First-principles data

| compound | symmetry | system | functional | result |
|---|---|---|---|---|
| Ca$_{4}$N$_{2}$S | Cmcm | T = 300 K | r2SCAN meta-GGA | median free path (heat carriers) 14 nm; median speed (heat carriers) 3.3 km/s; median lifetime (heat carriers) 4.1 ps |
| BaCa$_{2}$O$_{3}$ | P$\bar{3}$m1 | T = 300 K | r2SCAN meta-GGA | lattice thermal conductivity (a) 4.3 W/(m K); lattice thermal conductivity (b) 4.3 W/(m K); lattice thermal conductivity (c) 3.3 W/(m K) |
| YInS$_{2}$ | R3m | mobile electrons | HSE06 with spin–orbit coupling | highest power factor over relaxation time (300 K) 27 ×10¹⁰ W/(m K² s); highest power factor over relaxation time (600 K) 58 ×10¹⁰ W/(m K² s); highest power factor over relaxation time (900 K) 78 ×10¹⁰ W/(m K² s) |
| Ag4MnSb2S6 | P21/c | - | r2SCAN meta-GGA | rms displacement at 298 K (Sb, a) 0.114 Å; rms displacement at 298 K (Sb, b) 0.108 Å; rms displacement at 298 K (Sb, c) 0.111 Å; rms displacement at 298 K (S, a) 0.115 Å; rms displacement at 298 K (S, b) 0.110 Å; rms displacement at 298 K (S, c) 0.120 Å |